First-principles data

WSiGe (space group Cmmm), 1 + 1 superlattice by LDA -> density of states within about 0.4 eV of the Fermi level 0.198 states/eV per atom, shear modulus (Hill average) 179.7 GPa, Young's modulus (Hill average) 423.3 GPa, Poisson's ratio (Hill average) 0.178, longitudinal speed of sound in a polycrystal 6.358 km/s, transverse speed of sound in a polycrystal 3.978 km/s
Br2 Fe1, 2D sheet by LDA -> density of states within about 0.2 eV of the Fermi level 1.085 states/eV per atom, spin polarisation near the Fermi level -100 %, largest spin moment on one atom 3.443 μB
Ge1 Se2, 2D sheet, 2L, θ = 180°, Se atop Se by PBE+D3(BJ) -> lattice constant a 3.576 Å, mean distance to the nearest neighbour 2.566 Å, height between the outermost atoms 9.784 Å, spacing of the two layers' centres 6.737 Å
B4 Ta1 Ti1 (space group P6/mmm), periodic 1/1 multilayer by PBEsol -> theoretical band gap 0.00 eV
Sb1 Sc1 Se2 Te1, 2D sheet, bilayer, 180° twist, Te on top of Se by HSE06 (remark: doubtful: the gap is so narrow that the bands may be crossed or inverted) -> theoretical band gap 0.06 eV
ordered PbS0.5Se0.5 (space group P3m1) by PBEsol -> volume 27.5 Å³/atom
Bi1 Sb1 Se2 Te1, 2D sheet, bilayer, 0° twist, Se atop Se by LDA (remark: doubtful) -> electron affinity 5.06 eV
PbSi2Ge3 (space group Imm2) by PET-MAD-S 1.6 (machine-learned potential) -> volume 24.3 Å³/atom
Cd2 Se3 Zn1 (space group P3m1) by revPBE+D3(BJ) (remark: doubtful: it includes the strain energy of another functional's geometry) -> formation energy -0.52 eV/atom
Mo1 Se1 Te1, 2D sheet, 2L, θ = 0°, Se-over-hollow registry by LDA (remark: doubtful) -> electron affinity 3.67 eV
InGaS2, sheet, two layers, parallel, S over a hollow by r2SCAN -> theoretical smallest direct gap 1.921 eV
ordered W0.5Mo0.5S2 (space group P-6m2) by PBE+D3(BJ) -> density 6.517 g/cm³, mean distance to the nearest neighbour 2.403 Å, lattice constant a 3.151 Å, lattice constant c 12.10 Å, mean distance from S to its 3 nearest neighbours 2.403 Å